DFT results

Task: estimate the DFT-r2SCAN result for an O atom (bonded to 1 Ga and 3 Zn; to 1 Ga and 2 Zn without the defect; 3.19 Å from the defect) at an O vacancy holding one H (charge +1; as H on metal; the missing O was bonded to 1 In and 2 Zn; nearest metals Zn at 1.8 Å, In at 2.2 Å, Zn at 2.3 Å, In at 2.8 Å and Ga at 3.1 Å) in InGaZnO4 (amorphous, quench rate = 270 K/ps) (remark: not checked against measurements; a learned potential made the glass; includes a lasting rearrangement of the glass; without the cell's charged background, about 0.2 eV higher per unit of positive charge; with the core hole its sign may differ).
Answer: initial-state contribution to the O 1s binding energy shift from the average over O atoms in the defect-free film 0.15 eV and initial-state O 1s core-level shift (CLS) from the same atom's binding energy in the pristine structure 0.40 eV